Task: estimate the DFT-r2SCAN result for ScZr2Ru [Immm].
Answer: average QTAIM atomic volume of Sc 12.3 Å^3, average QTAIM atomic volume of Zr 20.1 Å^3 and average QTAIM atomic volume of Ru 28.9 Å^3

Task: estimate the DFT-r2SCAN result for ScTiB4 [Immm].
Answer: average QTAIM atomic volume of Sc 8.8 Å^3, average QTAIM atomic volume of Ti 9.0 Å^3 and average QTAIM atomic volume of B 9.4 Å^3

Q: What does DFT-r2SCAN give for Sn$_2$In$_2$Ca [Cmcm, #63]?
A: The average QTAIM atomic volume of Ca is 14.7 Å^3, the average QTAIM atomic volume of In is 26.9 Å^3 and the average QTAIM atomic volume of Sn is 32.0 Å^3.

Q: What does r²SCAN+U give for CrScAc$_2$O$_6$ [P2$_1$/c, #14]?
A: The average QTAIM atomic volume of Sc is 7.9 Å^3, the average QTAIM atomic volume of Cr is 7.5 Å^3, the average QTAIM atomic volume of Ac is 20.3 Å^3 and the average QTAIM atomic volume of O is 12.4 Å^3.